Computed values

crystal; space group; theory; mean electron mass [m_e]
Ba2PaO3N; Immm; DFT (r2SCAN); 0.59